| compound | case | theory | remark | result |
|---|---|---|---|---|
| clean (110)-oriented NiAl surface | surface Ni atom (bonded to 6 Al and 3 Ni, and to S of the adsorbate; 0.1 Å above the adsorbate-free surface's top heavy atom) beside reacted SF6 (split into F3S (on Ni) and 3 × F (on Al)), adsorbate coverage of 1.08 per nm² | RPBE ΔSCF on r2SCAN+rVV10 geometries | its lab check passed, but had no case like this; other products may be lower | Ni 2p3/2 binding energy (referenced to the Fermi level, calibrated to one measured line) 853.73 eV; Ni 2p3/2 core-level shift with respect to the substrate line 0.86 eV |
| clean (010) face of orthorhombic NiSi (Pnma, shortest axis b) | surface Ni atom (bonded to 4 Si, and to Cl of the adsorbate; 0.2 Å above the adsorbate-free surface's top heavy atom) beside intact adsorbed TaCl5, adsorbate coverage of 0.89 per nm² | RPBE ΔSCF on r2SCAN+rVV10 geometries | its lab check passed, but had no case like this; the thin slab distorts; the surface is metastable, as it has a lower form; its calibration, in a metal, may not carry over; at best metastable, as a reacted form is lower | Ni 2p3/2 binding energy (referenced to the Fermi level, calibrated to one measured line) 852.88 eV |